First-principles data

## ClF₂K(112̄0) slab (space group #166), 10.8-Å-thick slab
HSEsol results
ionization potential: 7.4 eV